At the r2SCAN level, ZrO₂ (polar orthorhombic, Pca2_1) co-doped with Al on 6.25% and Gd on 6.25% of cation sites, with charge-compensating vacancies on 3.12% of the O sublattice (stress-free, Zr₂₈Al₂Gd₂O₆₂ SQS supercell, one configuration) (remark: not checked against measurements; a more distorted form of the stress-free polar phase is lower; 4f levels left out) shows a computed band-gap energy (counting any defect levels) of 3.89 eV.

According to HSE06 on r2SCAN+rVV10 geometries, rutile TiO₂ (coherently strained (111) film, biaxial ε_∥ = +2%, C2 symmetry) (remark: not checked against measurements; functionals give different space groups) has a computed band-gap energy of 3.44 eV.

According to HSE06 on r2SCAN+rVV10 geometries, polar orthorhombic ZrO₂ (space group 29) with cation-site Y at 6.25% and compensating O vacancies on 1.56% of the O sublattice ((111) thin film, in-plane biaxial strain -1%, one Zr₃₀Y₂O₆₃ quasirandom supercell, homogeneous ferroelectric switching along the Pbcm path in which O²⁻ penetrates the cation planes) has a computed band-gap energy (at the transition state) of 4.68 eV.

According to HSE06 on r2SCAN+rVV10 geometries, tetragonal (P42/nmc) HfO2 with Si on 6.25% of the cation sites (clamped to the polar phase's (111) plane at -1% biaxial strain, in its own lowest orientation, one quasi-random Hf30Si2O64 cell) (remark: not checked against measurements; the tetragonal cell is distorted, and is tetragonal only on average) has a computed band-gap energy (counting any defect levels) of 6.26 eV.